Simulation summary

YFeGe2O7 in C2/m was studied in PBE+U, where its energy of formation equals -2.49 eV/atom. AlB2P3 in Cmcm was studied in PET-OMat-S (machine-learned potential) (remark: doubtful: it includes the strain energy of another functional's geometry), where its energy of formation equals 0.12 eV/atom. ordered RuGe0.25Si0.75 in R3 was studied in PET-MAD-S 1.6 (machine-learned potential), where its energy of formation equals -0.55 eV/atom. Within SevenNet-l3i5 (machine-learned potential), WS3 (tungsten sulfide) in P6/mmm (remark: doubtful: it includes the strain energy of another functional's geometry) is found to have an energy of formation of 0.02 eV/atom. SbVS4 in P-6m2 was studied in DFT-r2SCAN (remark: doubtful: it includes the strain energy of another functional's geometry), where its energy of formation equals -0.38 eV/atom. Within DFT (LDA), Mg5SeTe4 in I-4 (remark: doubtful: it includes the strain energy of another functional's geometry) is found to have an energy of formation of -0.91 eV/atom. Sn2Pb3Ge5 in I-4m2 was studied in SCAN, where its energy of formation equals 0.15 eV/atom. the Sr-Hf-Pt compound SrHfPt2 in Amm2 was studied in vdW-DF-C09, where its energy of formation equals -0.74 eV/atom. Within SevenNet-0 (machine-learned potential), Ti4TaN5 (titanium tantalum nitride) in Immm is found to have an energy of formation of -1.66 eV/atom. ordered Ta0.5Nb0.5P in Cm was studied in DFT-r2SCAN (remark: doubtful: it includes the strain energy of another functional's geometry), where its energy of formation equals -1.03 eV/atom. Within DFT-PBEsol, HfNb5N6 in R32 is found to have an energy of formation of -1.46 eV/atom. FeTaSe4 (iron tantalum selenide) in P-6m2 was studied in PET-OMat-S (machine-learned potential) (remark: doubtful: it includes the strain energy of another functional's geometry), where its energy of formation equals -0.48 eV/atom.